Simulation summary

The P_O defect (site 2 of 4) in Ba4Ti3O10 in No. 42 (on 1 of 20 sublattice sites) was studied in r2SCAN+rVV10, where its net spin magnetization integrated over the cell equals 1 μB and its largest local magnetic moment (spin contribution) equals 0.715 μB.

The neutral V_In defect (11-fold site) in LaAgIn5 in No. 123 (28-atom supercell) was studied in DFT (PBEsol), where its density of states within about 0.4 eV of the Fermi energy equals 0.461 states/eV per atom.

Within HSE06 hybrid DFT, CaV2Ga4(101) in No. 139 (film 8.1 angstroms in thickness) is found to have a WF of 4.60 eV.

Within HSE06 hybrid DFT, Nb substituting for Zr in Zr2V3W in R-3m (12.5% Nb) is found to have a density of states within about 0.4 eV of the Fermi energy of 0.988 states/eV per atom.

Within r2SCAN-L, the Pb_As defect in Zr4C2SbAs in No. 187 (on 1 of 4 sublattice sites) (remark: doubtful: it includes the strain energy of another functional's geometry) is found to have an energy of substitution of 2.51 eV.

The (100) surface of CuTa2O6 in P-1 (10.9 Å film) was studied in DFT (PBEsol) (remark: not the ground state), where its conduction band minimum below the vacuum level equals 5.48 eV.

MnCo3Ga4(110) in No. 123 (film 5.9 angstroms in thickness) was studied in HSE06 hybrid DFT (remark: doubtful), where its WF equals 4.21 eV.

Within r2SCAN+D3(BJ)-ATM, a neutral O vacancy (2-fold site) in RbIO2F2 in Pca21 (24-atom cell, from the pure elements) is found to have a formation enthalpy of 1.61 eV.

Within DFT (PBEsol), Ti5Ta in P-62m is found to have a lowest optical-branch frequency at the BZ center (negative for an imaginary mode) of 59.48 cm^-1.

Within PBEsol+DMFT, Ta2Nb2CrN5(110) in No. 107 (film 6.5 angstroms in thickness) (remark: not the ground state) is found to have a maximum PM-phase persistent d-shell moment of 3.636 μB and a maximum short-time (τ = 0) d-shell moment of 3.777 μB.

Within OFR2, the neutral V_Mg defect in MgAuSb in No. 119 (24-atom supercell at -2% equibiaxial strain parallel to (001), pure elements as reservoirs) is found to have a formation enthalpy of 0.72 eV.

Zr3Re8Al in P3m1 was studied in OFR2 (remark: doubtful: it includes the strain energy of another functional's geometry), where its enthalpy of formation equals -0.29 eV/atom.

The Ga_Si defect in Mn5Si3-type Nb5Si3 (on 1 of 12 sublattice sites) was studied in PET-OMAD-S (machine-learned potential), where its energy of substitution equals 0.93 eV.

Cs4RhO4 in I4/m was studied in sX-LDA (remark: not the ground state), where its calculated energy gap equals 2.00 eV.

PuPd2Si2 in I4/mmm was studied in r2SCAN meta-GGA (remark: not the ground state), where its enthalpy of formation equals -0.85 eV/atom.

The Ga_C defect in MgSnC2O6 in No. 148 (on 1 of 14 sublattice sites) was studied in AK13, where its net spin magnetization integrated over the cell equals 1 μB and its largest local magnetic moment (spin contribution) equals 0.139 μB.

Within HISS, In3GaTe4(11-20) in No. 166 (film 10.7 angstroms in thickness) is found to have a WF of 4.53 eV.

SrYCuS3 in P21/m was studied in r2SCAN meta-GGA, where its a-axis length equals 8.274 Å, its b-axis length equals 3.923 Å, its c-axis lattice parameter equals 8.629 Å, its D_calc equals 4.102 g/cc, its average nearest-neighbour interatomic distance equals 2.588 Å and its cell angle beta (conventional cell) equals 103.6 °.

Rh2InSn in No. 139 was studied in MACE-MPA-0 (machine-learned potential) (remark: doubtful: it relaxed to a cell whose proportions differ from the given one's by over 8%), where its average volume per atom equals 17.2 Å³ per atom.

Sn substituting for In (next to 1 As and 5 Sb) in In7As3Sb4 in C2/m (1 in 21) was studied in DFT (PBEsol), where its density of states within about 0.4 eV of the Fermi energy equals 0.497 states/eV per atom.

La2Pd2Pb in No. 127 was studied in HSE06 hybrid DFT, where its density of states within about 0.4 eV of the Fermi energy equals 0.471 states/eV per atom.

Ge3Si3C2 in No. 6 was studied in HSE06 hybrid DFT, where its calculated energy gap equals 0.00 eV.

Y2Sb in No. 129 was studied in r2SCAN+SOC, where its density of states within about 0.2 eV of the Fermi energy equals 0.742 states/eV per atom.

Within PET-OMat-S (machine-learned potential), ZnVO3 in No. 63 is found to have a lowest optical-branch frequency at the BZ center (negative for an imaginary mode) of 89.56 cm^-1.